Computed values

Calculations on MnFeSc2O6 [Pmn2_1] with r2SCAN+U (remark: the magnetic order is undecided) yield a magnetic moment per atom of 0.0 μ_B/atom.
With r2SCAN+U, we obtain for MgFeSnO4 [P4_122] a magnetic moment per atom of 0.0 μ_B/atom.
Calculations on Ti5C2S [P6_3mc] with r²SCAN yield a magnetic moment per atom of 0.0 μ_B/atom.
Calculations on Co2Al2S5 [R3m] with r2SCAN+rVV10 yield a magnetic moment per atom of 0.0 μ_B/atom.
With r²SCAN, we obtain for Co2Si3O8 [I2_12_12_1] a magnetic moment per atom of 0.0 μ_B/atom.
Calculations on ZrTa2Ge3 [P1] with r²SCAN yield a magnetic moment per atom of 0.0 μ_B/atom.
Calculations on Y2CoTi2N5 [Immm] with r²SCAN yield a magnetic moment per atom of 0.0 μ_B/atom.
With r2SCAN+rVV10, we obtain for YZrAsS5 [P2_1] a magnetic moment per atom of 0.0 μ_B/atom.